Calculations on the reaction MoF6* → MoF5* + F* on Mo(110) precovered with 10.7 F per nm² (1.12 nm² cell) with harmonic transition-state theory on rev-vdW-DF2 (remark: this method missed its lab check on clean surfaces' barriers; the layer rearranges into a higher form than its reference, and a lower one may exist; an adsorbed state may be short-lived; it may split as it lands; the layer has a lower arrangement that the search missed; DFT didn't follow the whole path) yield a log10 of the backward rate constant in site⁻¹ s⁻¹ at 300 °C and unit coverages of 0.4.

With harmonic transition-state theory on RPBE//rev-vdW-DF2, we obtain for the decomposition of SiHCl3* to SiHCl2* + Cl* over silicon-terminated CoSi2(111) with preadsorbed cobalt (5.4 atoms/nm²) (periodic surface cell of 1.12 square nanometres) (remark: the program warned about an electronic state; DFT didn't follow the whole path) a log10 of the backward rate constant in site⁻¹ s⁻¹ at 300 °C and unit coverages of -3.1 and a log10 of the probability of reaction per surface impingement from the gas at 300 °C of -8.3.